Q: What does HSE06 give for FeO (C2/c) (temperature: 300, grain: 1)?
A: The 4-phonon scattering normalised by total scattering for heat-transporting modes at 300 K (phonon Boltzmann equation, HSE06 hybrid DFT) is 8.1 % and the MFP below which phonons contribute 50% of κ_lat at 300 K (HSE06, BTE) is 15.7 nm.

Task: estimate the AMSET without the carriers' screening of phonons (r2SCAN's bands fitted to HSE06's, with spin-orbit coupling) result for Cd3Te2Se (Cc, No. 9).
Answer: polar optical phonon (POP) fraction of intrinsic electron scattering at 600 K 96 %, AMSET n-type PF_best/PF_worst at 600 K and the optimal doping for the best axis 1.0, peak n-type thermoelectric power factor S²σ at 600 K along the most favorable axis, from AMSET 4.3 μW/(cm K²), AMSET n-type conductivity at 600 K for n = 10¹⁹ cm⁻³ 248 S/cm and electron drift mobility μ computed using AMSET at a carrier density of 10¹⁹ cm⁻³ and 600 K 155 cm² V⁻¹ s⁻¹

Q: What does Meep, on r2SCAN with the gap of VASP's G₀W₀@r2SCAN give for NaCrSe2 (R-3m) (gap: G0W0, wavelength: 365, period: 100, width: 30, height: 150)?
A: The wire-grid PER at 365 nm is 18.2 dB and the wire-grid polarizer transmittance at 365 nm is 70 %.

Task: estimate the r2SCAN with independent particles and r2SCANh's gap result for TiGe2O6 (P42/mnm) (gap: own, wavelength: 589, thickness: 500).
Answer: polarization-dependent absorption edge shift 0.31 eV, linear absorption coefficient at a wavelength of 589 nm 0.00 per μm, theoretical maximum solar cell efficiency for a film 500 nm thick 0.1 %, high-frequency dielectric constant ε∞ in the independent-particle approximation 4.54 and Abbe no. 25.1